Computed values

Calculations on La2PtPdP2 in P-6m2 with HSE06 yield an electronic DOS in a window of about ±0.4 eV centered on the Fermi energy of 0.244 states/eV per atom.

With PBEsol, we obtain for Pt substituting for vanadium (Pt_V) in high-pressure δ-V₂O₅ (25% Pt substitution) (remark: doubtful) a net μ_spin per cell of 0.250 μB and a highest spin magnetic moment among all atomic sites of 0.061 μB.